Simulation summary

Ta3WS6Se2 (Imm2), neutral Se vacancy, 24-atom cell
functional: r2SCAN+D3(BJ)
density of states within about 0.4 eV of the Fermi energy: 0.329 states/eV per atom

Mg3WN4 (C2/m)
functional: HSE06
volume per atom: 12 Å3/atom

Sb2Te3, sheet
functional: r2SCAN
a-axis length: 4.296 Å
vertical height h between the lowest and highest atoms: 7.364 Å

IrRhCoNi (R3m)
functional: LDA
net spin moment: 0.6 Bohr magnetons per atom

CaZnPtGe2 (I-4m2)
functional: HSE06
remark: doubtful: it includes the strain energy of another functional's geometry
heat of formation: -0.6 eV/atom

In3Ga5Te4Se4 (Pm)
functional: r2SCAN+D3(BJ)
a-axis length: 6.969 Å
b-axis length: 4.014 Å
unit cell dimension c: 16.93 Å

Hf4Co7Ge6 (Im-3m), vanadium incorporated on the Co sublattice (6-fold site), x_V = 14.3%
functional: PBEsol
remark: doubtful: the average over energy may be far from the value at the Fermi level itself, and can even change the other way
density of states within about 0.4 eV of the Fermi energy: 0.753 states/eV per atom

AgAu3Cu2Ga4 (Amm2)
functional: HSE06
density of states within about 0.4 eV of the Fermi energy: 0.255 states/eV per atom

TiAlN (I-4m2), neutral Al vacancy, 30-atom cell
functional: r2SCAN
remark: doubtful: the average over energy may be far from the value at the Fermi level itself, and can even change the other way
density of states within about 0.4 eV of the Fermi energy: 0.547 states/eV per atom

MgFe6P4 (P-6m2), O incorporated on the P sublattice (OP) (6-fold site), 1/12 substitution
functional: MS2
remark: doubtful: it includes the strain energy of another functional's geometry
substitution energy: 0.1 eV

LiHFeAsO5 (P-1), Pb incorporated on the Li sublattice (PbLi), 1/4 substitution
functional: PBEsol
remark: not the ground state
M_tot per cell: 19 μB
highest spin moment of any atom: 3.872 μB

Ag2HgSiSe3Te (Cm)
functional: HSE06
volume per atom: 27 Å3/atom

Sr2CdPAs (Cmc21), (110) surface, 12.6 Å film
functional: r2SCAN+D4
EA: 2.0 eV

Hf2Ta2C3 (R3m), neutral native Hf interstitial (Hf_{i}), 28-atom host supercell
functional: r2SCAN
largest displacement of a host atom: 0.280 Å

ordered Ta0.25Nb0.75B (Pm-3m)
functional: LAK
density of states within about 0.4 eV of the Fermi energy: 0.189 states/eV per atom

Ta4Cr3 (Cmmm), W incorporated on the Ta sublattice (WTa) (15-fold site), 1/16 substitution
functional: r2SCAN
a-axis length: 4.868 Å
b-axis length: 8.429 Å
unit cell dimension c: 5.206 Å
⟨dNN⟩ (dopant site, 15-fold coordination): 2.970 Å
relative change in volume per atom: -0.543 %